Task: estimate the r2SCAN meta-GGA result for S_Al at the (112)[1-10] symmetric tilt grain boundary in θ-CuAl$_2$ (one solute per 0.83 nm² of GB, occupying the Al site that is most compressed) (remark: not checked against measurements; the solute relaxes over 1 Å off that site).
Answer: segregation energy from a substitutional site in bulk CuAl2 (negative if bound) 0.15 eV